Calculated properties

Formula, Case, Method, Result
"the first transition state in the aqueous cleavage of the Si-C bond of Si(OH)3-CH2F (a cluster model of a low-k film, as made or after a plasma) by HF2⁻", "3 further explicit waters, etchant at 1 mol/L, associative path; at this point: Si-F forms and H transfer", ωB97M-V/SMD//B3LYP-D4, Si-C Wiberg bond order (bond to the leaving group) 0.73; intrinsic atomic orbital (IAO) charge on the Si center 1.81 e; IAO atomic charge on the departing C atom -0.38 e; Wiberg bond index of the forming Si–F bond 0.20
"third transition state in the aqueous cleavage of the Si-C bond of SiF3-CF3 (a cluster model of a low-k film, as made or after a plasma) by HF2⁻", "3 further explicit waters, etchant at 1 mol/L, associative path; at this point: Si-C breaks and 2 H transfers", ωB97M-V/SMD//B3LYP-D4, Si-C Wiberg bond order (bond to the leaving group) 0.15; intrinsic atomic orbital (IAO) charge on the Si center 2.03 e; IAO atomic charge on the departing C atom 0.39 e
second transition state in the aqueous cleavage of the Si-C bond of SiF3-CH3 (a cluster model of a low-k organosilicate) by water, "6 further explicit waters, in pure water, associative path; at this point: 2 H transfers", ωB97M-V/SMD//B3LYP-D4, Si-C Wiberg bond order (bond to the leaving group) 0.79; intrinsic atomic orbital (IAO) charge on the Si center 1.91 e; IAO atomic charge on the departing C atom -0.93 e
"second transition state in the aqueous cleavage of the Si-C bond of SiF3-CH2OH (a cluster model of a low-k film, as made or after a plasma) by HF2⁻", "3 further explicit waters, etchant at 1 mol/L, associative path; at this point: Si-F forms and H transfer", ωB97M-V/SMD//B3LYP-D4, Si-C Wiberg bond order (bond to the leaving group) 0.72; intrinsic atomic orbital (IAO) charge on the Si center 1.91 e; IAO atomic charge on the departing C atom -0.47 e; Wiberg bond index of the forming Si–F bond 0.15